First-principles data

NbMo2 (I4/mmm, no. 139) by r²SCAN → elastic constant (C11) 435 GPa, elastic constant (C12) 145 GPa, elastic constant (C13) 147 GPa, elastic constant (C33) 413 GPa, elastic constant (C44) 82.3 GPa, elastic constant (C66) 81.7 GPa
Sr2Co(BO3)2 (C2/m, no. 12) by r2SCAN+U → elastic constant (C46) 9.4 GPa
MnFe(BO3)2 (P-1, no. 2) by r2SCAN+U → elastic constant (C11) 437 GPa, elastic constant (C12) 136 GPa, elastic constant (C13) 111 GPa, elastic constant (C22) 323 GPa, elastic constant (C23) 93.2 GPa, elastic constant (C33) 234 GPa
Y2RhCuGa4 (Amm2, no. 38) by r²SCAN → elastic constant (C44) 45.6 GPa, elastic constant (C55) 57.9 GPa, elastic constant (C66) 92.6 GPa
Mg2Au6Sn (C2/m, no. 12) by r²SCAN (remark: elastically unstable) → elastic constant (C44) -2.7 GPa, elastic constant (C55) 35.2 GPa, elastic constant (C66) -17.0 GPa, elastic constant (C15) -5.7 GPa, elastic constant (C25) -13.7 GPa, elastic constant (C35) -6.6 GPa
Ag3ZnGaAl (P21/m, no. 11) by r²SCAN → elastic constant (C44) 24.8 GPa, elastic constant (C55) 36.4 GPa, elastic constant (C66) 6.2 GPa, elastic constant (C15) -13.9 GPa, elastic constant (C25) 8.8 GPa, elastic constant (C35) -4.8 GPa
(C3H5ON2)(NO3) (Cc, no. 9) by r2SCAN+rVV10 → elastic constant (C44) 7.7 GPa, elastic constant (C55) 6.8 GPa, elastic constant (C66) 13.2 GPa, elastic constant (C15) 0.0 GPa, elastic constant (C25) -0.2 GPa, elastic constant (C35) 3.9 GPa
maricite sodium iron phosphate by r2SCAN+U → elastic constant (C11) 176 GPa, elastic constant (C12) 57.0 GPa, elastic constant (C13) 70.7 GPa, elastic constant (C22) 159 GPa, elastic constant (C23) 52.2 GPa, elastic constant (C33) 163 GPa
PdAg4Au2 (Cmmm, no. 65) by r²SCAN (remark: elastically unstable) → elastic constant (C44) -13.3 GPa, elastic constant (C55) 45.4 GPa, elastic constant (C66) 27.2 GPa
half-Heusler MgPdSb (F-43m, no. 216) by r²SCAN → elastic constant (C11) 127 GPa, elastic constant (C12) 72.3 GPa, elastic constant (C44) 35.3 GPa
FePd2Cu (I4/mmm, no. 139) by r²SCAN → elastic constant (C11) 246 GPa, elastic constant (C12) 130 GPa, elastic constant (C13) 163 GPa, elastic constant (C33) 220 GPa, elastic constant (C44) 105 GPa, elastic constant (C66) 90.7 GPa
Na5VO5 (Pbcm, no. 57) by r²SCAN → elastic constant (C11) 92.3 GPa, elastic constant (C12) 23.2 GPa, elastic constant (C13) 40.4 GPa, elastic constant (C22) 92.7 GPa, elastic constant (C23) 28.9 GPa, elastic constant (C33) 88.4 GPa
As2Se3 (arsenic triselenide) (P21/m, no. 11) by r2SCAN+rVV10 → elastic constant (C11) 105 GPa, elastic constant (C12) 23.5 GPa, elastic constant (C13) 14.4 GPa, elastic constant (C22) 86.3 GPa, elastic constant (C23) 10.1 GPa, elastic constant (C33) 27.3 GPa
Na2Pb3Br8 (C2/m, no. 12) by r2SCAN+rVV10 → elastic constant (C44) 5.8 GPa, elastic constant (C55) 9.2 GPa, elastic constant (C66) 4.5 GPa, elastic constant (C15) 2.6 GPa, elastic constant (C25) -0.7 GPa, elastic constant (C35) 5.1 GPa
Ti8Nb2Rh (C2/m, no. 12) by r²SCAN → elastic constant (C46) -2.4 GPa
SrWN3 (C2/m) by r²SCAN → elastic constant (C46) 27.3 GPa